r2SCAN meta-GGA run on Al₂GeO₅ [C2/c] finished: density ρ = 4.76 g/cc, cohesion energy = 5.89 eV per atom
r²SCAN+rVV10 run on CsZnAs [P6̄m2] finished: calculated direct band gap = 0.85 eV